Calculated properties

formula	space group	case	theory	remark	result
monoclinic ZrHfO<sub>4</sub>	Pc	La<sub>Hf</sub>–W<sub>Hf</sub> pair, long-range-ordered alloy	PBE0	some electrons of La_Hf–W_Hf(-5) may be the host's own; La_Hf–W_Hf(-5) may not be converged; some electrons of W_Hf(-4) may be the host's own	pairing energy (La<sub>Hf</sub><sup>-1</sup> + W<sub>Hf</sub><sup>-4</sup> -> (La<sub>Hf</sub>–W<sub>Hf</sub>)<sup>-5</sup>, > 0 is attractive) 0.05 eV
cubic diamond (C)	-	P<sub>C</sub>–Si<sub>C</sub> pair	HSE06	the host may rearrange around P_C–Si_C(-3)	pairing energy (P<sub>C</sub><sup>0</sup> + Si<sub>C</sub><sup>0</sup> + 3 e⁻ -> (P<sub>C</sub>–Si<sub>C</sub>)<sup>-3</sup>, > 0 is attractive) -0.61 eV